DFT results

Task: estimate the LDA result for polar orthorhombic ZrO2 with Ti substituting for 6.25% of the cations (polar-phase (001) in-plane lattice, ε_∥ = +1%, this phase in its lowest-energy epitaxial orientation, single quasirandom Zr30Ti2O64 supercell) (remark: not checked against measurements).
Answer: energy relative to the polar Pca21 film -3.9 meV per formula unit

Q: What does HSE06 on r2SCAN+rVV10 geometries give for perovskite SrTiO3 with 1 La for Sr and 1 Al for Ti in 4 formula units (lowest arrangement found, stress-free, space group P2) (remark: not checked against measurements)?
A: The calculated band gap is 3.51 eV.

Task: estimate the HSE06 on r2SCAN geometries result for nitrogen replacing carbon at the Shockley partial of 30° character in C [Fd-3m, no. 227] (Burgers vector 1/6⟨112⟩, line along ⟨110⟩, glide plane (111), core structure: glide set, with its core atoms paired along the line, one defect per 10.1 Å of line) (remark: the same calculation in r2SCAN missed its lab check in Si).
Answer: binding energy to the dislocation (positive if they attract, Fermi level 0.07 eV above the valence band) 0.51 eV and binding energy to the dislocation (positive if they attract, Fermi level 5.13 eV above the valence band) 4.06 eV

Q: What does r2SCAN ΔSCF on r2SCAN+rVV10 geometries give for a surface Ti atom (bonded to 5 N, and to I of the adsorbate; 0.1 Å below the adsorbate-free surface's top heavy atom; one of 4 alike) beside intact adsorbed HfI4 on bare TiN(100) (coverage 0.86 per nm²) (remark: its lab check passed, but had no case like this)?
A: The core-level Ti 2p3/2 binding-energy shift (relative to the substrate's own line) is 0.02 eV, the initial-state part of the Ti 2p3/2 shift (relative to the substrate's own line) is 0.08 eV and the final-state (screening) part of the Ti 2p3/2 shift (relative to the substrate's own line) is -0.06 eV.

Task: estimate the r2SCAN + T-matrix and Boltzmann transport result for the Au interstitial in diamond cubic Si (net charge +1 per defect, number density 1 x 10^20/cm^3, scattering by free charge carriers excluded) (remark: this method missed its lab check on dopants that give free carriers; rough, as an atom is too loosely held to be harmonic).
Answer: lattice thermal conductivity at 300 K (free paths limited by boundaries to 20 nm) 12.3 W/(m K), lattice thermal conductivity at 300 K (free paths limited by boundaries to 100 nm) 22.0 W/(m K) and lattice thermal conductivity at 300 K (free paths limited by boundaries to 1000 nm) 30.2 W/(m K)

Q: What does r2SCAN-D4//ωB97X-D3(BJ) give for the gas-phase ligand exchange WOF4 + AlH3 → WH(O)F3 + AlH2F (remark: not checked against measurements)?
A: The transition-state enthalpy at 298 K (relative to the separated reactants, singlet path, step 2 of 2) is -88.2 kJ/mol.

Q: What does r²SCAN give for complex of one Al atom on an Ti site and one Ti vacancy in Al2Ti [Cmmm, no. 65] (with lattice parameters ordered a < b) (remark: this method missed its lab check on diffusion in compounds; uses lower magnetic states in which it wasn't relaxed)?
A: The migration barrier (along a) is 2.29 eV, the activation energy of diffusion, formation plus migration (along a, stoichiometric crystal at 300 °C) is 4.74 eV, the migration barrier (along c) is 3.09 eV, the activation energy of diffusion, formation plus migration (along c, stoichiometric crystal at 300 °C) is 5.54 eV and the migration barrier counted from the lowest metastable state on its path (along c) is 2.95 eV.

Q: What does DD-r2SCAN give for an Al-for-Ge substitution in hexagonal GeO2 (global-minimum configuration found for each charge state) (remark: the supercell may bias an open shell's anisotropy; not checked against measurements)?
A: The lowest principal value of the elastic dipole (positive if it expands the crystal) (charge +1, Fermi level at the valence band top) is -0.5 eV, the middle principal value of the elastic dipole (positive if it expands the crystal) (charge +1, Fermi level at the valence band top) is 0.7 eV and the highest principal value of the elastic dipole (positive if it expands the crystal) (charge +1, Fermi level at the valence band top) is 2.6 eV.

Q: What does rev-vdW-DF2 give for the reaction MoCp(CO)2(NO)* → MoCp(CO)(NO)* + CO* on Mo(321) precovered with 1.8 (Cp) per nm² (periodic surface cell of 1.67 square nanometres)?
A: The Mo-C distance in the transition state (breaking bond) is 2.79 Å, the magnitude of the transition state's imaginary frequency (rigid slab) is 125 cm-1, the net Bader charge on the adsorbate in the transition state is -3.37 e and the zero-point correction to the forward barrier is 0.00 eV.

Task: estimate the RPBE on r2SCAN geometries result for Si impurity in CuAl2 [I4/mcm, no. 140] (chemical-potential range limited by precipitation of the pure elements or by vacancies forming spontaneously, without other compounds as competing phases) (remark: the same calculation in r2SCAN missed its lab check; this route is in doubt).
Answer: equilibrium activation energy of diffusion by Al vacancies, from its most stable site (Cu-rich) 1.71 eV and equilibrium activation energy of diffusion by Al vacancies, from its most stable site (Al-rich) 2.09 eV

Q: What does transition-state theory on ωB97M-V//PBE0-D3(BJ) give for the gas-phase reaction Te(OiPr)2 + H2O → Te(OH)(OiPr) + iPrOH (remark: not checked against measurements; the barrier from the reactants' complex may be much higher)?
A: The log10 of the rate per molecule in s⁻¹ under 100 Pa of the co-reactant (200 °C) is -4.8, the log10 of the rate per molecule in s⁻¹ under 100 Pa of the co-reactant (300 °C) is -3.6 and the log10 of the rate per molecule in s⁻¹ under 100 Pa of the co-reactant (400 °C) is -2.7.

Task: estimate the HSE06 on r2SCAN geometries result for an O atom (bonded to 1 In, 1 Ga and 1 Zn; 3.92 Å from the defect) at an O vacancy (charge 0; the missing O was bonded to 2 In and 2 Zn; nearest metals Zn at 1.5 Å, Zn at 1.9 Å, In at 1.9 Å, In at 2.4 Å and Ga at 3.5 Å) in amorphous phase of InGaZnO4 (270 K/ps quench) (remark: such values missed their lab check; a learned potential made the glass; the sign means little, as η is near 1).
Answer: quadrupole coupling C_Q of ¹⁷O -5.20 MHz

Q: What does HSE give for O interstitial in a monoclinic ZrO2(010) stack sandwiched between TiN(001) electrodes, with 5.5 more O atoms per nm² (d = 1.8 Å from the electrode's outermost plane, interface 2, 9.2×10¹³ cm^-2) (remark: one site in one model; the defect moves or rebonds away from this site; includes a wider rearrangement of the stack; only its sign was checked against measurements)?
A: The shift of the electron barrier (positive if the effective work function rises) is 0.06 eV.

Q: What does GGA-PBEsol give for polar orthorhombic Hf0.25Zr0.75O2 with Ce substituting for 6.25% of the cations (no applied stress, Zr23Hf7Ce2O64 quasirandom supercell (one configuration), homogeneous reversal via polar-spacer layer interchange) (remark: not checked against measurements; another path to the same state is lower)?
A: The switching barrier is 96.2 meV per formula unit.

Task: estimate the HSE06 (relaxed in HSE06) result for an interstitial H2O (molecular or as 2 OH) in a-In-Ga-Zn-O with In:Ga:Zn = 5:1:3 (Fermi level at the conduction band minimum, against water vapour) (remark: a learned potential made the glass; not checked against measurements, and a related check on crystals missed; without dispersion).
Answer: standard deviation over sites beside voids of the formation energy (charge 0, as two hydroxyls) 0.33 eV and standard deviation over sites beside voids of the formation energy (charge 0, as a whole molecule) 0.29 eV

Task: estimate the r2SCAN+rVV10 result for Al-doped antipolar orthorhombic Pbca ZrO2 with 6.25% Al on the cation sites and 1.56% charge-compensating O vacancies on the O sites (polar-phase (111) in-plane lattice, ε_∥ = +1%, this phase in its lowest-energy epitaxial orientation, single quasirandom Zr30Al2O63 supercell) (remark: not checked against measurements).
Answer: energy relative to the polar Pca21 film 21.5 meV per formula unit

Task: estimate the r2SCAN+rVV10//rev-vdW-DF2 result for the dissociation of adsorbed CH3CH2CH2 into adsorbed CH3CH2CH and H on Si/Ti-terminated C54 TiSi2(131) (a < b < c setting) (remark: the same calculation in rev-vdW-DF2 missed its lab check).
Answer: activation barrier from the adsorbed reactant 0.83 eV

Q: What does HSE06-D3(BJ)//r2SCAN+rVV10 give for gaseous InF2(NMe2) (remark: only r2SCAN+rVV10 has a lab check's verdict)?
A: The dimerisation energy (per dimer, negative if bound) is -2.56 eV.

Q: What does PW6B95-D3(BJ)//ωB97X-D3(BJ) give for the gas-phase reaction Hf(CH3)2Cp2 + cyclo[CH2SiH2CH2SiH2] → Hf(CH2SiH2CH2SiH2(cyclo[CHCHCHCHCH]))(CH3)2Cp (second reactant: a molecular model of a carbosilane ring of two Si; surface modeled: a low-k organosilicate) (remark: not checked against measurements)?
A: The reaction enthalpy at 298 K is 84.0 kJ/mol.

Q: What does harmonic transition-state theory on RPBE//rev-vdW-DF2 give for the Al(CH3)Br2* fragmentation step giving AlBr2* + CH3* on an Al3Sc(111) slab with an Al/Sc mixed termination?
A: The log10 of the forward rate constant in s⁻¹ (200 °C) is 2.3, the log10 of the forward rate constant in s⁻¹ (300 °C) is 4.0, the log10 of the forward rate constant in s⁻¹ (400 °C) is 5.1, the log10 of the backward rate constant in s⁻¹ (300 °C, per site at unit coverages) is 7.3 and the log10 of the reaction probability per collision from the gas (300 °C) is -5.2.

Q: What does one-shot HSE06 on r2SCAN+rVV10 orbitals and geometries give for a free-standing β-Ga2O3 (-201) slab (C2/m phase) with 6 cation layers (indexed with a = 12.2 Å, b = 3.0 Å, c = 5.8 Å, (2×1) slab, each surface with 2 adsorbed HCl per 45 Å²) (remark: not checked against measurements; sensitive to the arrangement of H)?
A: The change in ionisation energy from the bare film (from the bulk band edge, mean of both faces) is 0.36 eV.

Task: estimate the ωB97M-V/SMD//B3LYP-D4 with no outer waters result for the aqueous conversion of [Fe(C5HF6O2)(H2O)4]²⁺ (octahedral, sextet, ligand bound by 2 carbonyl O) to [Fe(C5HF6O2)(H2O)5]²⁺ (octahedral, sextet, ligand bound by 1 carbonyl O) (balanced by liquid water; ligand, in any protonation state: hexafluoroacetylacetonate) (remark: not checked against measurements).
Answer: standard Gibbs energy change at 25 °C 26.9 kJ/mol

Q: What does HISS give for a Ge dangling bond backed by two Si and one Ge near the interface of SiO2 on relaxed Si0.75Ge0.25(001) (0.9 Å into the Si0.75Ge0.25 from interface 1, total charge +1, reaction: Ge-H + H on an anion → bare Ge + H2) (remark: one path at one site in one model; the reactants have a lower arrangement; the same calculation in HSE06 missed its lab check)?
A: The forward barrier is 0.40 eV and the reaction energy (final less initial state) is -0.07 eV.

Q: What does r2SCAN+rVV10 give for the etch reaction NiCl2(s) + 2 H2O(g) → Ni(OH)2(g) + 2 HCl(g) of NiCl2 bulk [R-3m]?
A: The overall reaction energy per atom removed is 4.29 eV.

Q: What does HISS give for self-trapped holes (a peroxide at charge +2) in amorphous In-Ga-Zn oxide (In:Ga:Zn = 2:1:1) (on atoms within a few Å of an O site at the top of the valence band, originally bonded to Ga at 1.88 Å, Zn at 1.88 Å, Zn at 1.91 Å) (remark: a learned potential made the glass; not checked against measurements, and a related check on crystals missed; one site in one model)?
A: The transition level below conduction band (+2/0) is 2.00 eV and the transition level above valence band (+2/0) is 1.25 eV.

Task: estimate the rev-vdW-DF2 result for the reaction BCl2* → BCl* + Cl* on Ir(111) (remark: this method missed its lab check).
Answer: activation barrier from the adsorbed reactant 0.11 eV

Task: estimate the rev-vdW-DF2 result for a (10-10) slab of Pd2Si [P-62m, no. 189] (outer planes as cut: Pd/Si/Pd/Pd at depths of 0.0/0.4/0.7/1.9 Å) (remark: not checked against measurements).
Answer: surface energy 2.00 J/m²

Q: What does CCSD(T)//ωB97X-D3(BJ) give for the dissociative (e,2e) reaction of gas-phase RuCl2Br2 leading to neutral RuClBr2 and the Cl⁺ ion (remark: not checked against measurements; some of this molecule's thresholds have a large triples correction)?
A: The thermochemical threshold energy at 0 K is 15.35 eV.

Q: What does rev-vdW-DF2 give for H atom transfer from adsorbed CHC to the Si-terminated CoSi2(111) surface, leaving C2* (remark: this method missed its lab check)?
A: The activation barrier from the adsorbed reactant is 1.43 eV.

Q: What does LAK on r2SCAN geometries give for an In atom (neighbours O at 2.13, 2.19, 2.23, 2.26 and 2.32 Å; H at 1.87 Å; nearest metal In at 3.29 Å; 1.87 Å from the defect) at interstitial H (charge -1; as H on metal; nearest metals In at 1.9 Å, In at 1.9 Å, In at 2.8 Å, Zn at 3.0 Å and Zn at 3.2 Å) in amorphous In-Ga-Zn-O (In:Ga:Zn = 5:1:6) (remark: such values missed their lab check, which had only other elements; a learned potential made the glass; usually not the lowest form at this charge; the sign means little, as η is near 1)?
A: The quadrupole coupling C_Q of ¹¹⁵In is 165 MHz and the field-gradient asymmetry η is 0.86.

Q: What does RPBE on r2SCAN+rVV10 geometries give for one Mn atom on free-standing monolayer 1T-PtS2 with one S vacancy in the upper face (remark: not checked against measurements; from below, a trap on the path costs more to leave)?
A: The barrier to pass through the sheet from where it lands (from above) is 1.89 eV and the barrier to pass through the sheet from where it lands (from below) is 1.39 eV.

Q: What does r2SCAN + transition-state theory with r2SCAN vibrations give for the Al adatom on Al/Zr-terminated L12 Al3Zr(100) (ideal cut, lowest-energy termination) (remark: this method missed its lab check on pure metals' adatoms)?
A: The log10 of the defect's own diffusion coefficient in cm²/s at 300 °C is -4.9, the log10 of the surface mass-transport diffusivity δD in cm³/s at 100 °C (stoichiometric crystal) is -28.4, the log10 of the surface mass-transport diffusivity δD in cm³/s at 300 °C (stoichiometric crystal) is -21.7 and the log10 of the surface mass-transport diffusivity δD in cm³/s at 400 °C (stoichiometric crystal) is -19.8.